Simulation summary

Formula & Space group & Case & Functional & Remark & Result \\
\hline
amorphous Ga-Zn oxide (Ga:Zn = 1:2) & - & O atom (bonded to 2 Ga and 1 Zn; 3.56 Å from the defect) at an O vacancy with one H 3.8 Å away (charge -1; as H on metal; the missing O was bonded to 2 Ga and 1 Zn; the metals nearest to the vacant site are Zn at 1.7 Å, Ga at 1.8 Å, Zn at 2.1 Å, Zn at 2.4 Å and Zn at 2.8 Å) & DFT-r2SCAN & such values missed their lab check; a learned potential made the glass; metals trap two of the electrons, and in HSE06 such forms are almost never as stable as charge +1 & nuclear quadrupole coupling constant C_Q of ¹⁷O 3.53 MHz; EFG asymmetry parameter η 0.41 \\
amorphous indium tungsten oxide (In:W = 14:1 in atomic ratio) with interstitial hydrogen & - & charge state -1, H forms a hydroxyl on an O with two In neighbours (2.08, 2.12 Å), nearest other O 1.66 Å from H & DFT-r2SCAN & a learned potential made the glass; this method's wavenumbers just missed their lab check & ω(O-H), harmonic stretch 3295 1/cm; r(O–H) 0.982 Å; net atomic charge of H from Bader analysis 0.58 e \\
amorphous InGaZnO_x (In/Ga/Zn molar ratio 1/2/1) & - & Ga atom (bonded to 4 O; 3.78 Å from the defect) at an O vacancy (charge 0; the missing O was bonded to 2 In, 1 Ga and 1 Zn; nearest metals Zn at 1.7 Å, In at 2.1 Å, In at 2.1 Å, Ga at 2.5 Å and In at 3.3 Å) & LAK on r2SCAN geometries & such values missed their lab check; a learned potential made the glass & ⁷¹Ga quadrupole coupling constant (C_Q) 13.2 MHz \\
Pd2Si (palladium silicide) & P-62m & C(i) diffusion, slowest diffusion direction, parallel to the (001) plane & r2SCAN+rVV10 + harmonic transition-state theory on rescaled r2SCAN geometries and vibrations & not checked against measurements; one saddle of the network is mostly a move of host atoms, with an assumed prefactor; one hop wasn't confirmed by a DFT saddle, so a barrier may be higher & log10 of the diffusion coefficient in m²/s at 100 °C -26.7; log10 of the diffusion coefficient in m²/s at 400 °C -17.8; log10 of the diffusion coefficient in m²/s at 800 °C -13.7; diffusion activation energy Q (from the slope of the Arrhenius plot at 400 °C) 1.48 eV; base-10 logarithm of the Arrhenius prefactor for diffusion in m²/s at 400 °C -6.7 \\
the aqueous cleavage of the Y-O bond of YF2(H2O)-OY(OH)2(H2O) (a cluster model of Y2O3) by HCl & - & 3 further explicit waters, etchant at 1 mol/L, its parts already together, a path on which the metal first binds the new group & ωB97M-V/SMD//B3LYP-D4 & this method missed its lab check; the change with temperature is unreliable; the metal has fewer neighbors than in many solids, so may react far more easily than its film; the metal may hold too few waters; ωB97M-V's barriers on metals are below measured ones; forms with a further bridge, which can be much lower, were left out & Gibbs free energy barrier at 80 °C (largest rise from the reactants or any preceding minimum) 47.4 kJ/mol; base-10 logarithm of the per-bond Eyring rate in s⁻¹ at 80 °C and a pre-associated etchant concentration of 1 mol L⁻¹ 5.9 \\
reactant complex of the gas-phase protolysis Ru(acac)3 + HCl → Ru(acac)2Cl + Hacac & - & doublet; Hacac: acetylacetone (enol), acac: acetylacetonate & ωB97X-D3(BJ) & - & hydrogen–oxygen distance for the bond that the reaction forms 1.77 Å; H-O MBO (bond formed on reaction) 0.05 \\
ZnInGaO4 (indium gallium zinc oxide) & R3m & Ce(Zn) center, modeled as ordered, q = +2 defects at 1E20/cm³, no phonon scattering by electrons or holes & PBEsol (partly with r2SCAN force constants) + T-matrix and Boltzmann transport & the same calculation in r2SCAN missed its lab check on dopants that give free carriers; the real, disordered material conducts heat much less well & mean inverse phonon lifetime at 0.5 THz from the defect mass difference alone 0.0080 ns⁻¹; mean inverse phonon lifetime at 1 THz from the defect mass difference alone 0.16 ns⁻¹; mean inverse phonon lifetime at 1.5 THz from the defect mass difference alone 1.3 ns⁻¹; mean inverse phonon lifetime at 2 THz from the defect mass difference alone 11 ns⁻¹; mean inverse phonon lifetime at 3 THz from the defect mass difference alone 47 ns⁻¹; mean inverse phonon lifetime at 4 THz from the defect mass difference alone 32 ns⁻¹ \\
amorphous Al2O3 with 7.2 OH groups/nm² & - & C atom (in a molecule with no bond to the surface; bonded to 3 H and C; one of 3 alike) of intact adsorbed (2,4-dimethylpentadienyl)(ethylcyclopentadienyl)ruthenium, θ = 0.90 nm⁻² & r2SCAN ΔSCF on r2SCAN+rVV10 geometries & its lab check passed, but had no case like this; one small patch, and a learned potential made the glass; the surface is metastable, as it has a lower form & C 1s core-level binding energy (CLBE, from the surface's pre-adsorption vacuum level, aligned to one measured peak) 289.77 eV \\